First-principles data

PET-MAD-S 1.6 (machine-learned potential) predicts that ZrTiTe3 (space group P21/m) has a lowest q = 0 optical phonon frequency ν_opt (minus sign if imaginary) of 64.46 1/cm. EAM (force field) gives Ag3Au2 (space group C2/m) a lowest q = 0 optical phonon frequency ν_opt (minus sign if imaginary) of 84.11 1/cm. PET-OMat-S (machine-learned potential) gives Al3Cu7 (space group C2/m) a lowest q = 0 optical phonon frequency ν_opt (minus sign if imaginary) of 83.23 1/cm. DFT (PBEsol) gives Ca2O8Zr3 (space group C2/m) a lowest q = 0 optical phonon frequency ν_opt (minus sign if imaginary) of 106.0 1/cm, a mean electronic dielectric constant ε∞ of 4.034 and a directionally averaged long-wavelength refractive index of 2.009. DFT (PBEsol) predicts that Co8Pt3 (space group C2/m) has a lowest q = 0 optical phonon frequency ν_opt (minus sign if imaginary) of 81.07 1/cm. PET-OMat-S (machine-learned potential) gives CdSnTe4Zn2 (space group I-4) a lowest q = 0 optical phonon frequency ν_opt (minus sign if imaginary) of 43.01 1/cm. rVV10 gives BrINbSe2 (space group P-1) a lowest q = 0 optical phonon frequency ν_opt (minus sign if imaginary) of 52.87 1/cm. SevenNet-0 (machine-learned potential) gives Ag2BeI4 (space group I-42m) a lowest q = 0 optical phonon frequency ν_opt (minus sign if imaginary) of 24.88 1/cm.